According to HSE06, orthorhombic Si₂CSn [Fmm2, No. 42] (-1.5% biaxial strain in the (010) plane) has an atomic volume of 18 A^3/atom.

According to SevenNet-l3i5 (machine-learned potential), In5As3O3 [Pmm2] has an atomic volume of 27 A^3/atom.

At the r2SCAN level, tetragonal AlAgSiS₄ [I-4, No. 82] (-0.5% biaxial strain in the (001) plane) shows an atomic volume of 22 A^3/atom.

At the SOGGA level, CsNa2Sb [Fm-3m] shows an atomic volume of 32 A^3/atom.

According to LDA, HfTi2N2 [Immm] has an atomic volume of 12 A^3/atom.

At the r2SCAN level, monoclinic Tl₂AgRbBrCl₃ [Pm, No. 6] shows an atomic volume of 33 A^3/atom.

At the PBEsol level, tetragonal InCuSn₂ [P4/mmm, No. 123] shows an atomic volume of 22 A^3/atom.

According to r2SCAN, tetragonal Nb₄Ta₃ [I4/mmm, No. 139] has an atomic volume of 18 A^3/atom.